First-principles data

| crystal | symmetry | system | method | remark | result |
|---|---|---|---|---|---|
| indium phosphide | - | In vacancy (VIn), charge -2, spin 1/2, about C3v symmetry, nucleus: In with 4 P at 2.51 to 2.59 Å, 4.9 Å from the atom with the most spin, mean of 6 alike | HSE06 hybrid DFT | the isotropic part lacks core polarization | A(¹¹⁵In) principal value (smallest in magnitude) -7.11 MHz; ¹¹⁵In A-tensor principal component (middle in magnitude) -7.52 MHz; A(¹¹⁵In) principal value (largest in magnitude) -7.89 MHz |
| 4H-silicon carbide | - | Au replacing Si (AuSi), 4H polytype, hexagonal silicon site, q = -1, 2 unpaired spins, without phonon-carrier scattering, defect density 1e20 cm⁻³, orientation-averaged | r2SCAN + T-matrix and Boltzmann transport | this method missed its lab check on dopants that give free carriers; the defect's scattering is probably a little low; leaves out scattering by the defect's spin or reorientation; the force constants are rough; sensitive to a small gap between the defect's levels | lattice thermal conductivity at 300 K with a boundary scattering length of 20 nm 22.7 W/mK; lattice thermal conductivity at 300 K with a boundary scattering length of 100 nm 42.6 W/mK; lattice thermal conductivity at 300 K with a boundary scattering length of 1000 nm 58.5 W/mK |
| bare W(110) | - | reaction [C5H7O2]* + MoCp2H2 → H* + [C5H7O2]MoH(C5H5)2* (MoCp2H2 = bis(cyclopentadienyl)dihydridomolybdenum) at a full inhibitor layer of acetylacetone (enol) (bound by Hacac → C5H7O2* + ½ H2; 2.7 per nm²), 1.48 nm² cell, gas at 10 Pa | transition-state theory on optB88-vdW//r2SCAN+rVV10 | not checked against measurements; from a constrained structure, not a true saddle; the final products' energy is unknown; with estimated vibrations | lg(r_net / s⁻¹) per site, competing pathways excluded, T = 150 °C -58.4; lg(r_net / s⁻¹) per site, competing pathways excluded, T = 250 °C -47.5; lg(r_net / s⁻¹) per site, competing pathways excluded, T = 350 °C -40.0 |
| amorphous mixed oxide of indium, gallium and zinc in the atomic proportions 1:3:2 | - | Zn atom (bonded to 4 O at 1.88 to 2.07 Å), quenched, defect-free, sample ID 1 | HSE06 on r2SCAN geometries | such values missed their lab check; a learned potential made the glass | ⁶⁷Zn NMR quadrupolar coupling parameter C_Q -23.1 MHz |
| initially clean a-InGaZnO₄ after O → 2 Br exchange at 1.7 O sites per nm² | - | reaction O(surface) + 2 HBr(g) → 2 Br(surface) + H2O(g), surface area of 1.16 nm² per cell | HSE06//r2SCAN+rVV10 | not checked against measurements; one patch of a glass that a learned potential made | avg. reaction energy, zero to current coverage -2.92 eV; mean energy of reaction for raising the coverage from 0.9 per nm² to this value -2.67 eV |
| the aqueous cleavage of the Si-Si bond of Si(SiH3)(CH3)(OH)-SiH3 (a cluster model of silicon with carbon) by F⁻ | - | 3 further explicit waters, etchant at 1 mol/L, associative path | ωB97M-V/SMD//B3LYP-D4 | this method missed its lab check | electronic energy ΔE of the prereaction complex referenced to the free reactants -43.7 kJ mol⁻¹; electronic energy of the first transition state (Si-F bond formation) relative to the separated reactants -16.3 kJ mol⁻¹; electronic energy of the first intermediate (adduct) relative to the separated reactants -23.1 kJ mol⁻¹; relative electronic energy of TS2 (Si–Si scission, separated reactants = 0) -4.2 kJ mol⁻¹; electronic energy of the second intermediate (bond cleaved, new group on the central atom) relative to the separated reactants -20.4 kJ mol⁻¹; electronic energy of the third saddle point (H transfer) relative to the separated-reactant limit -10.0 kJ mol⁻¹ |
| Sc/F co-substituted anatase TiO₂ with 2 Sc on the Ti sublattice and 2 F on the O sublattice per 8 f.u. | - | lowest-energy arrangement identified, zero stress, space group C2/m | DD-PBE0 on r2SCAN+rVV10 geometries | not checked against measurements | theoretical bandgap energy 4.0 eV |
| gas-phase dissociative ionization e⁻ + Ge(OH)(dmamp) → Ge(dmamp)⁺ + OH + 2 e⁻ | - | dmamp: 1-dimethylamino-2-methyl-2-propoxo | r2SCAN-D4//ωB97X-D3(BJ) | not checked against measurements | thermochemical onset at 0 K 9.56 eV |
| h-boron nitride | P6₃/mmc, hexagonal | Ce replacing B (CeB), chemical potentials referenced to the elemental phases | r2SCAN+rVV10 with HSE06 band edges | not converged with the cell's size; not checked against measurements | defect formation energy E^f for a mid-gap Fermi level 3.88 eV; equilibrium charge state for a mid-gap Fermi level 0.00 e |
| ZnO (space group P63mc) doped with 1.2×10²¹ cm⁻³ S (2.78% of the O sublattice) | - | regularly spaced neutral dopants, constrained to the pristine r2SCAN cell, no SO coupling | TASK on r2SCAN geometries | not checked against measurements | conduction electron group velocity as a fraction of the undoped band's at the filling level for one electron per dopant atom, corrected for folding by the dopant superlattice 1; spectral weight of the unfolded conduction band at the hypothetical E_F for n = N_dopant 97 %; S character of the CB (at E_F for 1 e⁻ per dopant) 1.5 %; replaced-atom character of the undoped conduction band at the energy corresponding to a filling of one electron per dopant 1.5 % |
| amorphous Ga₂O₃ (a-Ga₂O₃) | - | O atom (bonded to 2 Ga; 3.56 Å from the defect) at interstitial H (charge +1; as a hydroxyl; nearest metals Ga at 2.4 Å, Ga at 2.5 Å, Ga at 2.7 Å, Ga at 3.1 Å and Ga at 3.3 Å) | r2SCAN meta-GGA | not checked against measurements; a learned potential made the glass; includes a lasting rearrangement of the glass; without the cell's charged background, about 0.2 eV higher per unit of positive charge; with the core hole its sign may differ | O 1s binding energy shift without final-state effects, relative to the O average in the defect-free film -0.31 eV; O 1s binding energy shift in the initial-state approximation, relative to the same atom without the defect 0.21 eV |
| wurtzite AlN | P63mc | interstitial N, charge +1, spin 1, about Cs symmetry, nucleus: N with 4 Al at 1.84 to 1.91 Å, 2.78 Å from the atom with the most spin, mean of 6 alike | HSE06 hybrid DFT | - | isotropic hyperfine parameter A_iso of ¹⁴N 2.71 MHz; ¹⁴N anisotropic hyperfine constant b (A∥ = a + 2b) 0.88 MHz; quadrupolar coupling constant C_Q for nitrogen-14 -0.41 MHz; nuclear quadrupole coupling asymmetry η 0.57; spin density integrated over the atom's Voronoi cell 0.028 electrons; site-projected net spin of s character (PAW sphere) 0.002 electrons |